DFT results

Task: estimate the ωB97X-D3(BJ) result for the product-side complex Co(acac)Cl···BCl2OC(CH3)(CHC(CH3)(O)) formed in the gas-phase ligand exchange of Co(acac)2 with BCl3 (quartet; acac: acetylacetonate).
Answer: Co-O distance (bond that the reaction breaks) 3.01 Å, Co-O Mayer bond order (bond that the reaction breaks) 0.00, B-Cl distance (bond that the reaction breaks) 3.80 Å, B-Cl Mayer bond order (bond that the reaction breaks) 0.03, Co-Cl distance (bond that the reaction forms) 2.22 Å and Co-Cl Mayer bond order (bond that the reaction forms) 0.77